{"compound": "amorphous SiO2 with 4.1 OH per nm²", "system": "MoOCl4 adsorbed, 1.45 nm² cell, gas at 10 Pa", "method": "transition-state theory on ωB97M-V//r2SCAN+rVV10", "remark": "not checked against measurements; one patch of a glass that a learned potential made; the slab has a lower form", "log10 of the equilibrium fractional coverage by the intact molecule, ignoring reactions (250 °C)": -4.7}
{"compound": "bare TiN(100) surface", "system": "MoF6 adsorbed on a full inhibitor layer of acetylacetone (enol) (bound by Hacac → C5H7O2* + ½ H2; 3.4 per nm²), less one molecule per cell,, cell footprint 1.78 nm², gas pressure set to 10 Pa", "method": "transition-state theory on r2SCAN+rVV10", "remark": "not checked against measurements; with estimated vibrations", "log10 of the equilibrium fractional coverage by the intact molecule, ignoring reactions (400 °C)": 0.0}
{"compound": "non-crystalline Si3N4 with 4.3 surface NH2 and 4.3 surface NH per square nanometer", "system": "(benzene)(1,3-cyclohexadiene)ruthenium adsorbed, cell footprint 1.16 nm², gas pressure set to 10 Pa", "method": "transition-state theory on ωB97M-V//r2SCAN+rVV10", "remark": "not checked against measurements; one patch of a glass that a learned potential made; the slab has a lower form", "log10 of the equilibrium fractional coverage by the intact molecule, ignoring reactions (250 °C)": -4.7}
{"compound": "bare W(110)", "system": "dicarbonyl(methylcyclopentadienyl)(nitrosyl)molybdenum adsorbed, 1.13 nm² cell, gas at 10 Pa", "method": "transition-state theory on r2SCAN+rVV10", "remark": "the adsorbed molecule has a nearly broken bond", "log10 of the equilibrium fractional coverage by the intact molecule, ignoring reactions (250 °C)": 0.0}
{"compound": "bare Mo(110)", "system": "tricarbonyl(cycloheptatriene)molybdenum adsorbed on a full inhibitor layer of (dimethylamino)trimethylsilane (bound by SiMe3(NMe2) → SiC5H14N* + ½ H2; 2.0 per nm²), less one molecule per cell,, 1.54 nm² cell, gas at 10 Pa", "method": "transition-state theory on rev-vdW-DF2//r2SCAN+rVV10", "remark": "not checked against measurements; the adsorbed molecule has taken so much charge that it has all but reacted; with estimated vibrations", "log10 of the equilibrium fractional coverage by the intact molecule, ignoring reactions (250 °C)": 0.0}
{"compound": "Ru(0001)-(2×2)-O (0.25 ML, hcp sites)", "system": "tetrakis(ethylmethylamido)hafnium adsorbed, cell footprint 1.01 nm², gas pressure set to 10 Pa", "method": "transition-state theory on r2SCAN+rVV10", "remark": "not checked against measurements; crowded by its periodic images", "log10 of the equilibrium fractional coverage by the intact molecule, ignoring reactions (250 °C)": 0.0}
{"compound": "a-Al2O3 surface covered with fluorine at 7.2 atoms/nm²", "system": "tricarbonyl(trimethylenemethane)ruthenium adsorbed, cell footprint 1.11 nm², gas pressure set to 10 Pa", "method": "transition-state theory on r2SCAN+rVV10", "remark": "not checked against measurements; one patch of a glass that a learned potential made; the slab has a lower form", "log10 of the equilibrium fractional coverage by the intact molecule, ignoring reactions (250 °C)": -4.0}
{"compound": "bare Cu(111)", "system": "RuO4 adsorbed on a full inhibitor layer of 3-hexyne (bound by hexyne → C6H9* + ½ H2; 2.7 per nm²), 1.48 nm² cell, gas at 10 Pa", "method": "transition-state theory on rev-vdW-DF2//r2SCAN+rVV10", "remark": "not checked against measurements; the inhibitors move aside, over an unknown barrier; with estimated vibrations", "log10 of the equilibrium fractional coverage by the intact molecule, ignoring reactions (250 °C)": 0.0}